Computed values

crystal & system & method & remark & electron affinity (EA) [eV] \\
\hline
BiSbS₃ & freestanding sheet & LDA & - & 5.27 \\
AsSbSTe2 & sheet, +2% biaxial strain in its plane & PBE & - & 4.47 \\
ordered Mo₀.₅W₀.₅S₂ & freestanding sheet & LDA & - & 4.39 \\
TiHfS₂Se₂ & freestanding sheet, strained -0.8% along both in-plane axes & r2SCAN & - & 5.51 \\
MgP₂SnS₆ & freestanding sheet, strained +0.8% along both in-plane axes & r2SCAN & - & 3.76 \\
InS & freestanding sheet & HSE06 & - & 4.28 \\
Mo2S3Se & sheet, -1.5% uniaxial strain along a shortest lattice vector & HSE06@PBE & doubtful & 3.47 \\
PtSe₂ & freestanding sheet & PBEsol+SOC & - & 4.34 \\
Bi₄OSe₅ & freestanding sheet & r2SCAN & doubtful & 4.70 \\
HfO2 & sheet & PBEsol & - & 3.13 \\
CdMnCl4 & sheet, +3.6% biaxial strain in its plane & PBEsol+U & - & 4.00 \\
GeSe & freestanding sheet & HSE06@PBE & - & 3.13 \\
InBiSeTe₂ & freestanding sheet & PW91 & doubtful & 4.18 \\
PbSe & freestanding sheet, strained -2% along both in-plane axes & LAK & - & 2.46 \\
ordered InSe₀.₅S₀.₅ & freestanding sheet & PBEsol & doubtful & 4.56 \\
GaS & freestanding sheet & r2SCAN & - & 3.72 \\
GaSe & freestanding sheet & PBEsol & - & 3.79 \\
ZrSn2S3Se3 & sheet & LDA & doubtful & 6.10 \\
BiSbTe3 & sheet & HSE06@PBE & doubtful & 4.03 \\
VSSe & freestanding sheet, strained +1% along both in-plane axes & PBE+U & doubtful & 6.27 \\
CuI & freestanding sheet & PBEsol & - & 2.65 \\
Sn₂TiSe₆ & freestanding sheet, uniaxially strained by +1.5% along a shortest lattice vector & HSE06 & - & 5.54 \\
CrCl3 & sheet & LDA+U & - & 5.04 \\
ordered In₀.₅Ga₀.₅Te & freestanding sheet & r2SCAN & doubtful & 3.96 \\
SnMgO2 & sheet, -2% biaxial strain in its plane & HSE06@PBE & - & 2.87 \\
SnSe₂ & freestanding sheet, strained +3% along both in-plane axes & HSE06 & - & 5.15 \\
In₃Se₂S & freestanding sheet, strained +1.5% along both in-plane axes & rSCAN & doubtful & 4.63 \\
WSe2 & sheet & HSE06@PBE & - & 3.19 \\
ordered Sb₂Se₁.₅Te₁.₅ & freestanding sheet, uniaxial Δa/a0 = +2.25% at fixed transverse dimensions, with a the shortest lattice vector & PBEsol & - & 4.93 \\
MoSe₂ & freestanding sheet & PBEsol & - & 3.76 \\
ordered W₀.₅Mo₀.₅Se₂ & freestanding sheet & LDA & - & 3.94 \\
SnHfS₄ & freestanding sheet & HSE06@PBE & - & 6.00 \\